Simulation summary

## niobium titanium carbide (NbTi₂C₃) [No. 164], (101̄0) surface, film thickness 10.7 Å
PET-OMAD-S (machine-learned potential) results
surface energy: 3.95 J/m²

## thallium indium iodide (Tl₄InI₅) [No. 71], (010) surface, film thickness 13.7 Å
PBEsol results
surface energy: 0.09 J/m²

## Ti-Mo-Pt compound Ti₃MoPt [No. 63], (110) surface, film thickness 8.5 Å
EAM (force field) results
surface energy: 1.84 J/m²

## AgBO₂(001) slab [No. 15], film thickness 7.6 Å
r2SCAN results
surface energy: 0.67 J/m²

## cobalt antimonide (Co₂Sb₃) [No. 167], (101̄1) surface, film thickness 10.5 Å
PBEsol results
surface energy: 1.31 J/m²

## tin zinc oxide (SnZnO₂) [No. 2], (001) surface, film thickness 4.4 Å
PET-OMAD-S (machine-learned potential) results
surface energy: 0.30 J/m²

## Mg₂Cd₃STe₄(100) slab [No. 44], film thickness 6.7 Å
HSE06 results
surface energy: 0.30 J/m²

## Sr-Ca-Ag compound SrCaAg [No. 107], (100) surface, film thickness 9.5 Å
optPBE-vdW results
surface energy: 0.64 J/m²

## LaInPo₂(110) slab [No. 38], film thickness 9.7 Å
vdW-DF results
surface energy: 0.41 J/m²

## sodium lithium telluride (NaLiTe) [No. 62], (010) surface, film thickness 4.6 Å
PET-MAD-S 1.6 (machine-learned potential) results
surface energy: 0.40 J/m²

## cesium rubidium telluride (CsRbTe₃) [No. 36], (110) surface, film thickness 13.7 Å
LDA results
remark: doubtful: it includes the strain energy of another functional's geometry
surface energy: 0.22 J/m²

## WSi₂C₃(100) slab [No. 44], film thickness 9.1 Å
r²SCAN+SOC results
surface energy: 1.96 J/m²